Calculated properties

InGaZnO4 (No. 10), point defect Fe_Ga, ordered cations, ground-state configuration in each charge state | HSE06 hybrid DFT (remark: the supercell may bias an open shell's anisotropy; not checked against measurements) | gradient of formation energy against tensile biaxial strain, (001) plane, charge +1, p-type limit (E_F at VBM): -2 meV/% | linear coefficient of E_f(ε) for uniaxial stress in the [100] direction, ε > 0 in tension, charge state +1, ε_F at the VBM: -15 meV/%